First-principles data

## MgPb2SnSe4 (space group P-1)
HSEsol results
computed largest Eg near the Fermi energy: 0.675 eV
computed highest occupied to lowest unoccupied eigenvalue gap: 0.675 eV

## Y6Al2C (space group Fm-3m), (111) surface plane, 16.6 Å thick
HSE results
computed bandgap: 0.00 eV

## Hf2TaS3Se3, vanadium substitutional on Ta in a sheet, doped with 25% vanadium
vdW-DF-C09 results
density of states N(E) averaged over approximately EF ± 0.4 eV: 0.367 states/eV per atom
near-EF spin polarization: 16.20 %
total spin moment per cell: 2.143 μ_B
maximum local spin moment: 1.877 μ_B

## BaAg7Zn5 (space group Cm), Pb substituting for Ag (next to 6 Ag, 2 Ba and 4 Zn), 1 in 14
GGA-PBEsol results
density of states N(E) averaged over approximately EF ± 0.4 eV: 0.350 states/eV per atom

## MgCd2Zn3S6 (space group P31m), (10-10) surface plane, 17.6 Å thick
GGA-PBEsol results
ionization potential (IP): 6.11 eV

## Zr8Au (space group I4/mmm), (100) surface plane, 9.5 Å thick
HISS results
density of states N(E) averaged over approximately EF ± 0.2 eV: 0.815 states/eV per atom

## Co5Pt4 (space group I4/mmm)
GGA-PBEsol results
computed bandgap: 0.00 eV

## NaGaGeO4 (space group I-4)
HSE results
cell length a: 5.091 Å
c-axis length: 7.847 Å

## half-Heusler ZrIrAs, (110) surface plane, 4.3 Å thick
r²SCAN results
ionization potential (IP): 3.71 eV

## Sr2Ni2Sn2N (space group C2/m), (010) surface plane, 10.4 Å thick
r²SCAN+rVV10 results
work function φ: 3.73 eV

## Ga2AlBAs4 (space group Cm), (010) surface plane, 3.8 Å thick
r²SCAN results
ionization potential (IP): 5.62 eV

## cubic Laves phase TiCr2, Be substitutional on Cr, 1/16 substitution
PET-OMat-S (machine-learned potential) results
substitution energy: 0.45 eV

## GeSb4STe6 (space group P-3m1), Ti substituting for Sb (next to 6 Te), 1 in 16
HSE results
remark: doubtful
computed largest Eg near the Fermi energy: 0.451 eV
computed highest occupied to lowest unoccupied eigenvalue gap: 0.451 eV

## GaB3N3P (space group P3m1), (11-20) surface plane, 4.3 Å thick
optPBE-vdW results
electron affinity: 4.78 eV

## Ba3Hf3As5P (space group Cm)
PET-OMat-S (machine-learned potential) results
cell volume per atom: 26.6 Å3/atom

## Ta4AlC3 MAX phase, La substitutional on Ta (6-fold site), doped with 12.5% lanthanum
optB88-vdW results
density of states N(E) averaged over approximately EF ± 0.4 eV: 0.280 states/eV per atom